FeO (P63/mmc), spins parallel
functional: LDA+U
total magnetic moment per atom: 2.01 μB per atom

Y2Pt4ZnGa3 (P-4m2)
functional: SevenNet-0 (machine-learned potential)
remark: without LO-TO splitting
top zone-centre optical mode: 242 cm^-1

K₂O (Pnma, #62)
functional: DFT (r2SCAN)
Hill shear modulus: 14.06 GPa
Young's modulus (Voigt–Reuss–Hill average): 36.41 GPa
Poisson's ratio ν_H in the Hill approximation: 0.295
longitudinal acoustic velocity (polycrystalline average): 4.287 km/s
S-wave velocity of the polycrystalline material: 2.313 km/s

LaNi₇O₁₂ (Im-3, #204)
functional: DFT-PBEsol
total magnetic moment per atom: 0.19 μB per atom